DFT results

| Crystal | Space group | Method | Interband ε2 (0.5 eV) | Interband ε2 (0.75 eV) | Interband ε2 (1 eV) | Interband ε2 (1.25 eV) | Interband ε2 (1.5 eV) | Interband ε2 (2 eV) |
|---|---|---|---|---|---|---|---|---|
| HfRh2Ir | P4/mmm | DFT (r2SCAN) | 31 | 38 | 44 | 46 | 34 | 22 |
| YAg3In2 | C2/m | DFT (r2SCAN) | 71 | 55 | 46 | 33 | 29 | 17 |